Simulation summary

[r²SCAN with semicore states] a-Ga-Zn-O (cation ratio Ga:Zn = 1:2), 48 Zn atoms, sample 4, generated by quenching, no defect introduced (remark: such values missed their lab check; a learned potential made the glass): mean size of the quadrupole coupling C_Q of ⁶⁷Zn (over all) = 26.7 MHz, mean size of the quadrupole coupling C_Q of ⁶⁷Zn (over the 4 bonded to 3 O) = 53.1 MHz, mean size of the quadrupole coupling C_Q of ⁶⁷Zn (over the 36 bonded to 4 O) = 24.6 MHz, mean size of the quadrupole coupling C_Q of ⁶⁷Zn (over the 8 bonded to 5 O) = 22.7 MHz
[LAK on r²SCAN geometries] a-InGaZnO (In:Ga:Zn = 2:1:3), 36 Zn atoms, sample 6, generated by quenching, no defect introduced (remark: such values missed their lab check; a learned potential made the glass): mean size of the quadrupole coupling C_Q of ⁶⁷Zn (over all) = 21.7 MHz, mean size of the quadrupole coupling C_Q of ⁶⁷Zn (over the 26 bonded to 4 O) = 22.4 MHz, mean size of the quadrupole coupling C_Q of ⁶⁷Zn (over the 10 bonded to 5 O) = 19.8 MHz